First-principles data

Within r²SCAN+rVV10, rhombohedral AgBa3NbS6 (space group #167) is found to have a centroid of the occupied S 3p PDOS (E_VBM = 0) of -2.09 eV.
Within r²SCAN+rVV10, monoclinic Ba2Cu2Se5Zr (space group #12) is found to have a centroid of the occupied Se 4p PDOS (E_VBM = 0) of -3.19 eV.
Within r²SCAN+U+rVV10, monoclinic Cl6In2MnTl2 (space group #12) is found to have a centroid of the occupied In 5s PDOS (E_VBM = 0) of -2.63 eV, an In 5p electron count per atom (filled states) of 0.9, a Cl 3p electron count per atom (filled states) of 5.5 and a centroid of the occupied Cl 3p PDOS (E_VBM = 0) of -3.24 eV.
Within r²SCAN+rVV10, Cs2US2Cl4 (space group C2/m) is found to have a centroid of the occupied S 3p PDOS (E_VBM = 0) of -0.75 eV, a Cl 3p electron count per atom (filled states) of 5.4 and a centroid of the occupied Cl 3p PDOS (E_VBM = 0) of -2.25 eV.
orthorhombic AuBaS2SeY (space group #63) was studied in r²SCAN+rVV10, where its centroid of the occupied Se 4p PDOS (E_VBM = 0) equals -2.72 eV, its S 3p electron count per atom (filled states) equals 5.0 and its centroid of the occupied S 3p PDOS (E_VBM = 0) equals -2.57 eV.
monoclinic BrCl2Np (space group #9) was studied in r²SCAN+U, where its centroid of the occupied Cl 3p PDOS (E_VBM = 0) equals -3.35 eV.
CsAs2Se3 (space group Pnma) was studied in r²SCAN+rVV10, where its centroid of the occupied Se 4p PDOS (E_VBM = 0) equals -2.11 eV.
Within r²SCAN+rVV10, monoclinic Nb2SiTe4 (space group #14) is found to have a centroid of the occupied Te 5p PDOS (E_VBM = 0) of -3.31 eV.
rhombohedral Ba3MnS6Th (space group #167) was studied in r²SCAN+rVV10, where its centroid of the occupied Th 5f PDOS (E_VBM = 0) equals -1.91 eV, its S 3p electron count per atom (filled states) equals 5.1 and its centroid of the occupied S 3p PDOS (E_VBM = 0) equals -2.33 eV.
tetragonal AuI4In (space group #82) was studied in r²SCAN+rVV10, where its centroid of the occupied I 5p PDOS (E_VBM = 0) equals -2.19 eV.
Within r2SCAN, rhombohedral B12BrH12Rb3 (space group #166) is found to have a centroid of the occupied Br 4p PDOS (E_VBM = 0) of -0.20 eV.
Within r²SCAN+rVV10, monoclinic Ba2K3Te6U (space group #12) is found to have a centroid of the occupied U 5f PDOS (E_VBM = 0) of -0.55 eV, a Te 5s electron count per atom (filled states) of 1.8, a centroid of the occupied Te 5s PDOS (E_VBM = 0) of -9.49 eV, a Te 5p electron count per atom (filled states) of 4.9 and a centroid of the occupied Te 5p PDOS (E_VBM = 0) of -1.07 eV.